Computed values

With PET-OMat-S (machine-learned potential), we obtain for monoclinic Co₂FeNiPt₄ (space group P2/m) (+0.5% isotropic strain within the (100) plane) a volume per atom of 13.5 Å^3/atom.
Calculations on trigonal O₆SbSrTa (space group P312) with MACE-MPA-0 (machine-learned potential) yield a volume per atom of 15.1 Å^3/atom.